Computed values

We ran r2SCAN on a S vacancy defect adjacent to substitutional C on the S site in tungstenite (WS2) (P6_3/mmc) (2H polytype, at the measured lattice, charge -1, Cs but nearly C3v symmetry, atom: the defect's C, with 3 W as neighbours) and found that its Einstein wavenumber ν̃_E in the stiffest direction with the remaining atoms held fixed is 763 1/cm, its second-highest vibrational wavenumber from the single-atom partial Hessian (all other atoms frozen) is 757 1/cm and its lowest vibrational wavenumber from the single-atom partial Hessian (all other atoms frozen) is 522 1/cm.
When breakdown of CH3C(O)2CHC(C)O already adsorbed on iridium (100) into CH3C(O)2CHCO* and adsorbed C is calculated with harmonic transition-state theory on rev-vdW-DF2 (remark: this method missed its lab check on barriers), the log10(k_1/s⁻¹), forward step, T = 200 °C is 3.1, the log10(k_1/s⁻¹), forward step, T = 300 °C is 4.9, the log10(k_1/s⁻¹), forward step, T = 400 °C is 6.3 and the log10(k_rev/s⁻¹) at 300 °C, per site at unit coverages is -1.1.